Simulation summary

InSb3SeTe5 in #6
functional: PBE+D3(BJ)
formation energy: -0.18 eV/atom

Ga2AlInAs2Bi2 in #6
functional: PBEsol
formation energy: -0.08 eV/atom

2H-tungsten telluride, nanosheet, 1 monolayer
functional: LDA
remark: doubtful: it includes the strain energy of another functional's geometry
formation energy: 0.02 eV/atom

Li4Si2PN3 in #38
functional: PET-OMat-S (machine-learned potential)
formation energy: -0.30 eV/atom

SrPt2 in #227
functional: r2SCAN
formation energy: -0.95 eV/atom

zinc metasilicate (ZnSiO3) in #12
functional: AM05
remark: doubtful: it includes the strain energy of another functional's geometry
formation energy: -2.07 eV/atom
experiment: ZnSiO3 (phase not stated): formation enthalpy -2.555 eV/atom (298 K)

Sr3TaNb2O9 in #164
functional: PBE
remark: doubtful: it includes the strain energy of another functional's geometry
formation energy: -2.87 eV/atom

Sn4GeCSi10 in #6
functional: PBE
formation energy: 0.22 eV/atom

Mg2Zn5CdO8 in #1
functional: MACE-MPA-0 (machine-learned potential)
formation energy: -1.81 eV/atom

MgCd2Pr in Fm-3m
functional: PBE
formation energy: -0.32 eV/atom

EuAl2Si2 in #164
functional: PBE
formation energy: -0.37 eV/atom

Sn3S2Se4 in #12
functional: PET-OMat-S (machine-learned potential)
remark: doubtful: it includes the strain energy of another functional's geometry
formation energy: -0.34 eV/atom

YScAl4N6 in #6
functional: PET-MAD-S 1.6+D3(BJ) (machine-learned potential)
formation energy: -1.53 eV/atom

silver pertechnetate (AgTcO4) in #88
functional: rSCAN
remark: doubtful: it includes the strain energy of another functional's geometry
formation energy: -1.23 eV/atom

Fe4NiPd3B8 in #8
functional: r2SCAN
formation energy: -0.08 eV/atom

Pb3GeSi8 in #8
functional: PBEsol
formation energy: 0.31 eV/atom